First-principles data

DFT (LDA) predicts that ZrMoCN (P3m1) has a heat of formation of -0.93 eV atom⁻¹.

rev-vdW-DF2 predicts that Hf2Sn2PtSe10 (P3m1) (remark: doubtful) has a cell length c of 29.90 Å.

revPBE+D3(BJ) gives the (110) surface of fluorite-type LuH2 (Fm-3m) (10.6 Å film) (remark: doubtful: it includes the strain energy of another functional's geometry) a surface energy σ of 1.74 J m-2.

PET-MAD-S 1.6 (machine-learned potential) gives Zn5SeTe4 (R3m) a heat of formation of -0.63 eV atom⁻¹.